With RPBE ΔSCF on r2SCAN+rVV10 geometries, we obtain for a surface Ru atom (bonded to 9 Ru, and to In of the adsorbate; level with the adsorbate-free surface's top heavy atom; one of 3 alike) beside reacted InCl3 (split into ClIn (on Ru) and 2 × Cl (on Ru)) on bare Ru(0001) surface (coverage 0.99 per nm²) (remark: its lab check passed, but had no case like this; other products may be lower) a Ru 3d5/2 BE (vs. E_F, one-point calibration to experiment) of 279.62 eV and a XPS chemical shift of Ru 3d5/2 from the substrate component of -0.38 eV.